DFT results

DD-PBE0 on HSE06 geometries gives zinc replacing silicon (ZnSi) in 4H-SiC (at the h site of the Si sublattice in 4H, 0 charge state, total spin 1, near-Cs symmetry) a net unpaired spin on all carbon atoms combined of 1.74 electrons, a net unpaired spin on all silicon atoms combined of 0.10 electrons and a net unpaired spin on all zinc atoms combined of 0.15 electrons.